DFT results

the reaction RuH2(PF3)4* + H* → RuH(PF3)4* + H2* on Al-terminated RuAl(100) precovered with 13.6 H per nm², 1.61 nm² cell by r2SCAN+rVV10//rev-vdW-DF2 (remark: the same calculation in rev-vdW-DF2 missed its lab check on clean surfaces' barriers; the clean surface's value is doubtful; the clean surface's cell may differ in width) => energy of the transition state less that on the clean surface, both relative to the gas -0.62 eV
reaction Rh(acac)(cod)* → Rh(cyclo[CH2CH2CHCHCH2CHCHCH])(acac)* + H* on Rh(111) precovered with 23.5 B per nm², 1.57 nm² cell, acac: acetylacetonate, cod: 1,5-cyclooctadiene by RPBE//rev-vdW-DF2 (remark: the layer has a lower arrangement that the search missed; the surface itself rearranges; the search may have missed a lower arrangement of the layer; it binds differently on the clean surface) => energy of the transition state less that on the clean surface, both relative to the gas 0.25 eV
dissociation of adsorbed Co(CH2CHCH2)(CO)3 into adsorbed Co(CH2CHCH2)(CO)2 and CO on the Co/Si-terminated CoSi(100) surface bearing 2.6 N(CH3)2 per nm², 1.56 nm² cell by optB88-vdW//rev-vdW-DF2 (remark: the same calculation in rev-vdW-DF2 missed its lab check on clean surfaces' barriers; the clean surface's value is doubtful) => energy of the transition state less that on the clean surface, both relative to the gas 0.17 eV
CH3CH2I(ad) → C2H5(ad) + I(ad) on Cp/Mo(110) (Cp precoverage 2.3 × 10¹⁴ cm⁻²), 1.75 nm² cell by r2SCAN+rVV10//rev-vdW-DF2 (remark: the same calculation in rev-vdW-DF2 missed its lab check on clean surfaces' barriers; the clean surface's cell may differ in width) => energy of the transition state less that on the clean surface, both relative to the gas 0.16 eV
the reaction CH3CH2I* → CH2CH2I* + H* on Ru(0001) precovered with 1.9 (MeCp) per nm², 1.59 nm² cell by r2SCAN+rVV10//rev-vdW-DF2 (remark: the same calculation in rev-vdW-DF2 missed its lab check on clean surfaces' barriers; the saddle is mainly another motion than the bond's breaking; the clean surface's cell may differ in width; the clean surface's value is doubtful; further bonds break past the saddle) => energy of the transition state less that on the clean surface, both relative to the gas 0.20 eV
reaction Ir(cod)(Cp)* → Ir(Cp)* + cod* on Ir(111) precovered with 7.4 O per nm², 1.61 nm² cell, cod: 1,5-cyclooctadiene by RPBE//rev-vdW-DF2 (remark: DFT didn't follow the whole path; the clean surface's value is doubtful) => energy of the transition state less that on the clean surface, both relative to the gas -1.16 eV
TaF* decomposition into Ta* and F* on the Al-terminated (110) surface of Al3Ta precovered with 9.3 C atoms per nm², 1.4 nm² cell by RPBE//rev-vdW-DF2 (remark: the layer has a lower arrangement that the search missed; the barrier may be too high, as the path starts above the reactants' lowest state; the saddle has no imaginary mode on a rigid slab; the surface itself rearranges; counts from the reactant's rearranged layer; the top may be too high, as its layer is in a higher form than the reactant's; the search may have missed a lower arrangement of the layer; may include a further rebuilding of the surface; the barrier may be too low, as DFT didn't follow the whole path) => energy of the transition state less that on the clean surface, both relative to the gas -1.62 eV
reaction TiCpCl3* + H* → TiCl3* + CpH* on Si-terminated C54-TiSi2(111) precovered with 13.9 H per nm², 1.36 nm² cell by r2SCAN+rVV10//rev-vdW-DF2 (remark: the same calculation in rev-vdW-DF2 missed its lab check on clean surfaces' barriers; the barrier may be too high, as the path starts above the reactants' lowest state; the surface itself rearranges; the layer rearranges into a higher form than its reference, and a lower one may exist; may include a further rebuilding of the surface; the clean surface's value is doubtful; only an estimate, as no saddle converged; further bonds break past the saddle) => energy of the transition state less that on the clean surface, both relative to the gas 2.03 eV
elementary step SiH2Cl2* → SiH2Cl* + Cl* on the Si termination of Mo3Si(110) at 5.9 nm⁻² I precoverage, 1.35 nm² cell by optB88-vdW//rev-vdW-DF2 (remark: the same calculation in rev-vdW-DF2 missed its lab check on clean surfaces' barriers; the saddle has no imaginary mode on a rigid slab; the layer rearranges into a higher form than its reference, and a lower one may exist; DFT didn't follow the whole path; it binds differently on the clean surface) => energy of the transition state less that on the clean surface, both relative to the gas 2.69 eV
surface step CHCCH(ads) → CHC(ads) + CH(ads) on Ni/Si-terminated NiSi(111) with a preadsorbed O coverage of 13.0 nm⁻², 1.16 nm² cell by rev-vdW-DF2 (remark: this method missed its lab check on clean surfaces' barriers; the layer has a lower arrangement that the search missed; the barrier may be too high, as the path starts above the reactants' lowest state; the surface itself rearranges; counts from the reactant's rearranged layer; the top may be too high, as its layer is in a higher form than the reactant's; may include a further rebuilding of the surface) => energy of the transition state less that on the clean surface, both relative to the gas 0.44 eV
the reaction AlH3(N(CH3)3)* → AlH2(N(CH3)3)* + H* on Al-terminated Al3Ti(110) precovered with 15.0 F per nm², 1.4 nm² cell by rev-vdW-DF2 (remark: this method missed its lab check on clean surfaces' barriers; the layer has a lower arrangement that the search missed; the barrier may be far too high, as the path may not begin at the reactant's lowest pose; the surface itself rearranges; counts from the reactant's rearranged layer; the top may be too high, as its layer is in a higher form than the reactant's; may include a further rebuilding of the surface; it binds differently on the clean surface) => energy of the transition state less that on the clean surface, both relative to the gas 1.56 eV
reaction Ni(CH2CHCH2)(Cp)* → Ni(CH2CHCH)(Cp)* + H* on Si-terminated NiSi2(111) precovered with 5.2 H per nm², 1.15 nm² cell by rev-vdW-DF2 (remark: this method missed its lab check on clean surfaces' barriers; it binds differently on the clean surface) => energy of the transition state less that on the clean surface, both relative to the gas 0.10 eV
the reaction SiHCl3* → SiHCl2* + Cl* on Si-terminated NbSi2(10-12) precovered with 5.2 I per nm², 1.53 nm² cell by rev-vdW-DF2 (remark: this method missed its lab check on clean surfaces' barriers; the clean surface's value is doubtful; it binds differently on the clean surface) => energy of the transition state less that on the clean surface, both relative to the gas 1.40 eV